DFT results

At the BEEF-vdW level, Co4Pd3 (C2/m) (NM calculation) shows a DOS within ~0.2 eV of EF of 2.679 states/eV per atom.
As measured, Pd2Al (Pnma) has a density of 9.339 g/cm³ (X-ray). According to r2SCAN meta-GGA, Pd2Al (Pnma) has a lattice parameter a of 5.422 Å, a cell length b of 4.073 Å, a cell length c of 7.804 Å, a theoretical density of 9.242 g/cm^3 and a nearest-neighbor distance averaged over all atoms of 2.550 Å.
At the HSE06 hybrid DFT level, WSnSSe3 (Cm) shows a calculated energy gap of 0.00 eV.
According to SevenNet-l3i5 (machine-learned potential), BaYbCu2Se2F2 (P4mm) has an elastic constant C44 of 19.44 GPa, an isotropic Poisson ratio (VRH) of 0.322, a polycrystalline longitudinal sound velocity of 3.491 km/s, a polycrystalline transverse sound velocity of 1.791 km/s and a Debye temperature from elastic constants of 225.2 K.